Computed values

- NOY$_{2}$ in R$\bar{3}$m, No. 166: PBEsol Debye temperature (elastic) 584.2 K
- AgCa$_{2}$ in Pnma, No. 62: PBEsol Debye temperature (elastic) 195.7 K
- Cl$_{6}$NaRb$_{2}$Rh in P$\bar{3}$m1, No. 164: PBEsol Debye temperature (elastic) 162.7 K
- Cu$_{3}$InO$_{6}$Sc$_{2}$ in C2/m, No. 12: optPBE-vdW Debye temperature (elastic) 396.1 K
- In2Ga3P3S3 in Pmm2: r2SCAN Debye temperature (elastic) 309.6 K
- Ag$_{3}$AlBa$_{4}$ in Pmm2, No. 25: PET-OMat-S (machine-learned potential) Debye temperature (elastic) 130.6 K
- YScSe2 in P-3m1: PBEsol Debye temperature (elastic) 352.0 K
- BiLa$_{2}$SbScZr in Imm2, No. 44: PET-OMat-S (machine-learned potential) Debye temperature (elastic) 209.7 K
- Ni8Zr7Ti in I4/mmm: EAM (force field) Debye temperature (elastic) 343.5 K
- HfNb$_{2}$Si$_{2}$W in Fmm2, No. 42: r2SCAN Debye temperature (elastic) 427.6 K
- In2Ga2N3As in Cm: PET-OMat-S (machine-learned potential) Debye temperature (elastic) 350.8 K
- Ti5SiCN3 in Imm2: PET-MAD-S 1.6 (machine-learned potential) Debye temperature (elastic) 800.5 K